rev-vdW-DF2 predicts that P in place of one Ti atom 1.3 Å below the Si-terminated C49-TiSi2(021) surface (axes a < c < b, P relaxes off the site) (remark: this method missed its lab check on pure metals; the real surface would probably be partly covered by its own adatoms; metastable, as the impurity lies lower away from the site) has a substitution energy (P taken from gaseous PH3 minus 3/2 H2, Ti returned to solid Ti) of 2.12 eV.
rev-vdW-DF2 predicts that substitutional Cu at a top-layer Co site of the Co/Si-terminated CoSi2(110) surface (remark: this method missed its lab check on pure metals) has a substitution energy (Cu taken from solid Cu, Co returned to ferromagnetic solid Co) of 0.61 eV and a segregation energy (from the like site 3.8 Å deep, negative if this site is favored) of -0.81 eV.
rev-vdW-DF2 predicts that Cl_Ta in the outermost atomic layer of Ta(110) (Cl relaxes off the site) (remark: this method missed its lab check on pure metals) has a substitution energy (Cl taken from gaseous HCl minus ½ H2, Ta returned to solid Ta) of -1.20 eV and a segregation energy (from the like site 4.6 Å deep, negative if this site is favored) of -3.37 eV.
rev-vdW-DF2 predicts that O_Ni in NiSi(010) (Ni/Si-terminated, site depth 3.3 Å) (axes b < a < c, O relaxes off the site) (remark: this method missed its lab check on pure metals) has a substitution energy (O taken from gaseous H2O minus H2, Ni returned to ferromagnetic solid Ni) of 2.00 eV and a segregation energy (from the like site 5.0 Å deep, negative if this site is favored) of -0.17 eV.